Calculated properties

Cs₂KAuF₆ (P4/mmm, no. 123) (gap: HSE06, wavelength: 589, thickness: 500) was studied in r2SCAN+rVV10 with independent particles and HSE06's gap, where absorption reaches 1 per μm (remark: by direct transitions alone, 4.34 eV above the indirect gap), where its threshold energy hν for an absorption coefficient of 1 per micron equals 6.64 eV. AlSn₂PO₆ (P3̄1c, no. 163) (gap: HSE06, wavelength: 589, thickness: 500) was studied in r2SCAN+rVV10 with independent particles and HSE06's gap, where absorption reaches 1 per μm (remark: by direct transitions alone, 1.73 eV above the indirect gap), where its threshold energy hν for an absorption coefficient of 1 per micron equals 3.80 eV. Within r2SCAN with independent particles and HSE06's gap, where absorption reaches 1 per μm, KLiSi2O5 (P21) (gap: HSE06, wavelength: 589, thickness: 500) is found to have a threshold energy hν for an absorption coefficient of 1 per micron of 6.89 eV. cristobalite-like boron orthophosphate (gap: HSE06, wavelength: 589, thickness: 500) was studied in r2SCAN with independent particles and HSE06's gap, where absorption reaches 1 per μm (remark: by direct transitions alone, 0.97 eV above the indirect gap), where its threshold energy hν for an absorption coefficient of 1 per micron equals 10.48 eV. Within r2SCAN+rVV10 with independent particles and HSE06's gap, where absorption reaches 1 per μm, tetragonal CsPb2Br5 (I4/mcm) (gap: HSE06, wavelength: 589, thickness: 500) (remark: by direct transitions alone, 0.32 eV above the indirect gap) is found to have a threshold energy hν for an absorption coefficient of 1 per micron of 4.19 eV. Within r2SCAN with independent particles and HSE06's gap, where absorption reaches 1 per μm, LiAgF4 (C2/m) (gap: HSE06, wavelength: 589, thickness: 500) (remark: by direct transitions alone, 0.32 eV above the indirect gap) is found to have a threshold energy hν for an absorption coefficient of 1 per micron of 3.23 eV. Within r2SCAN with independent particles and HSE06's gap, where absorption reaches 1 per μm, elemental silicon (Si) (P6₁22, no. 178) (gap: HSE06, wavelength: 589, thickness: 500) (remark: by direct transitions alone, 0.68 eV above the indirect gap) is found to have a threshold energy hν for an absorption coefficient of 1 per micron of 2.76 eV. Within r2SCAN with independent particles and HSE06's gap, where absorption reaches 1 per μm, Na₃Lu₅Au₂O₁₀ (R3̄m, no. 166) (gap: HSE06, wavelength: 589, thickness: 500) is found to have a threshold energy hν for an absorption coefficient of 1 per micron of 3.70 eV. NaBO2 (R-3c) (gap: HSE06, wavelength: 589, thickness: 500) was studied in r2SCAN with independent particles and HSE06's gap, where absorption reaches 1 per μm (remark: 0.88 eV above the gap), where its threshold energy hν for an absorption coefficient of 1 per micron equals 6.91 eV. CaCdB₂O₅ (Pc, no. 7) (gap: HSE06, wavelength: 589, thickness: 500) was studied in r2SCAN with independent particles and HSE06's gap, where absorption reaches 1 per μm, where its threshold energy hν for an absorption coefficient of 1 per micron equals 5.34 eV. Within r2SCAN with independent particles and G0W0's gap, where absorption reaches 1 per μm, Ca₃As₄ (Fdd2, no. 43) (gap: G0W0, wavelength: 589, thickness: 500) (remark: by direct transitions alone, 0.40 eV above the indirect gap) is found to have a threshold energy hν for an absorption coefficient of 1 per micron of 1.62 eV. Within r2SCAN+rVV10 with independent particles and HSE06's gap, where absorption reaches 1 per μm, calcium dihydride (CaH₂) (Fm3̄m, no. 225) (gap: HSE06, wavelength: 589, thickness: 500) (remark: by direct transitions alone, 3.11 eV above the indirect gap) is found to have a threshold energy hν for an absorption coefficient of 1 per micron of 4.17 eV. Within r2SCAN+rVV10 with independent particles and HSE06's gap, where absorption reaches 1 per μm, Bi2O2(SeO3) (Cc) (gap: HSE06, wavelength: 589, thickness: 500) (remark: by direct transitions alone, 0.13 eV above the indirect gap) is found to have a threshold energy hν for an absorption coefficient of 1 per micron of 4.23 eV. Within r2SCAN with independent particles and HSE06's gap, where absorption reaches 1 per μm, CaPt(CN)2 (C2/m) (gap: HSE06, wavelength: 589, thickness: 500) is found to have a threshold energy hν for an absorption coefficient of 1 per micron of 1.27 eV. Within r2SCAN+rVV10 with independent particles and HSE06's gap, where absorption reaches 1 per μm, AgBiSeCl₂ (Cmcm, no. 63) (gap: HSE06, wavelength: 589, thickness: 500) is found to have a threshold energy hν for an absorption coefficient of 1 per micron of 2.67 eV. BaCdS₂ (Pnma, no. 62) (gap: G0W0, wavelength: 589, thickness: 500) was studied in r2SCAN+rVV10 with independent particles and G0W0's gap, where absorption reaches 1 per μm, where its threshold energy hν for an absorption coefficient of 1 per micron equals 3.22 eV. Within r2SCAN+rVV10 with independent particles and HSE06's gap, where absorption reaches 1 per μm, Ra₃Cd₂O₃S₂ (R3m, no. 160) (gap: HSE06, wavelength: 589, thickness: 500) (remark: by direct transitions alone, 0.33 eV above the indirect gap) is found to have a threshold energy hν for an absorption coefficient of 1 per micron of 2.92 eV. Mg₂CoO₃ (Immm, no. 71) (gap: HSE06, wavelength: 400, thickness: 500) was studied in r2SCAN+U with independent particles and HSE06's gap, where absorption reaches 1 per μm (remark: by direct transitions alone, 0.24 eV above the indirect gap), where its threshold energy hν for an absorption coefficient of 1 per micron equals 4.53 eV. Within r2SCAN with independent particles and HSE06's gap, where absorption reaches 1 per μm, ordered RbIn₀.₅Ga₀.₅H₂ (Pmma, no. 51) (gap: HSE06, wavelength: 589, thickness: 500) (remark: 0.48 eV above the gap) is found to have a threshold energy hν for an absorption coefficient of 1 per micron of 1.50 eV. KCaBi (P4/nmm) (gap: HSE06, wavelength: 589, thickness: 500) was studied in r2SCAN+rVV10 with independent particles and HSE06's gap, where absorption reaches 1 per μm (remark: by direct transitions alone, 0.20 eV above the indirect gap), where its threshold energy hν for an absorption coefficient of 1 per micron equals 1.67 eV. Within r2SCAN+rVV10 with independent particles and HSE06's gap, where absorption reaches 1 per μm, orthorhombic diantimony triselenide (gap: HSE06, wavelength: 589, thickness: 500) (remark: by direct transitions alone, 0.10 eV above the indirect gap) is found to have a threshold energy hν for an absorption coefficient of 1 per micron of 1.50 eV. Ag₄(AsO₄)Cl (P2₁, no. 4) (gap: HSE06, wavelength: 589, thickness: 500) was studied in r2SCAN+rVV10 with independent particles and HSE06's gap, where absorption reaches 1 per μm (remark: by direct transitions alone, 0.32 eV above the indirect gap), where its threshold energy hν for an absorption coefficient of 1 per micron equals 1.99 eV. In₂TiBr₆ (P4/mnc, no. 128) (gap: HSE06, wavelength: 589, thickness: 500) was studied in r2SCAN+rVV10 with independent particles and HSE06's gap, where absorption reaches 1 per μm (remark: by direct transitions alone, 0.35 eV above the indirect gap), where its threshold energy hν for an absorption coefficient of 1 per micron equals 2.04 eV. dicesium tin hexaiodide double perovskite (gap: HSE06, wavelength: 589, thickness: 500) was studied in r2SCAN+rVV10 with independent particles and HSE06's gap, where absorption reaches 1 per μm, where its threshold energy hν for an absorption coefficient of 1 per micron equals 1.26 eV. Within r2SCAN+rVV10 with independent particles and HSE06's gap, where absorption reaches 1 per μm, Li₃CaVN₃ (C2/m, no. 12) (gap: HSE06, wavelength: 589, thickness: 500) is found to have a threshold energy hν for an absorption coefficient of 1 per micron of 1.38 eV. Cs₄Sn₃I₂Br₁₀ (C2/m, no. 12) (gap: HSE06, wavelength: 1550, thickness: 500) was studied in r2SCAN+rVV10 with independent particles and HSE06's gap, where absorption reaches 1 per μm (remark: by direct transitions alone, 0.06 eV above the indirect gap), where its threshold energy hν for an absorption coefficient of 1 per micron equals 0.62 eV. Within r2SCAN with independent particles and HSE06's gap, where absorption reaches 1 per μm, K₂Tl₄(CO₃)₃ (Cm, no. 8) (gap: HSE06, wavelength: 589, thickness: 500) (remark: by direct transitions alone, 0.14 eV above the indirect gap) is found to have a threshold energy hν for an absorption coefficient of 1 per micron of 4.46 eV. Within r2SCAN+rVV10 with independent particles and HSE06's gap, where absorption reaches 1 per μm, Li2MgSnSe4 (Pc) (gap: HSE06, wavelength: 589, thickness: 500) is found to have a threshold energy hν for an absorption coefficient of 1 per micron of 2.91 eV. ordered Sr₁.₅Ca₁.₅P₂ (P3m1, no. 156) (gap: HSE06, wavelength: 589, thickness: 500) was studied in r2SCAN with independent particles and HSE06's gap, where absorption reaches 1 per μm (remark: by direct transitions alone, 0.18 eV above the indirect gap), where its threshold energy hν for an absorption coefficient of 1 per micron equals 2.54 eV. Y₂CdSeS₃ (R3̄m, no. 166) (gap: HSE06, wavelength: 589, thickness: 500) was studied in r2SCAN+D4 with independent particles and HSE06's gap, where absorption reaches 1 per μm, where its threshold energy hν for an absorption coefficient of 1 per micron equals 2.18 eV. Within r2SCAN+rVV10 with independent particles and HSE06's gap, where absorption reaches 1 per μm, ordered Na₀.₅Li₀.₅BeAs (P4/nmm, no. 129) (gap: HSE06, wavelength: 589, thickness: 500) is found to have a threshold energy hν for an absorption coefficient of 1 per micron of 2.66 eV. NaSi₂BO₆ (C2, no. 5) (gap: HSE06, wavelength: 589, thickness: 500) was studied in r2SCAN with independent particles and HSE06's gap, where absorption reaches 1 per μm, where its threshold energy hν for an absorption coefficient of 1 per micron equals 8.18 eV.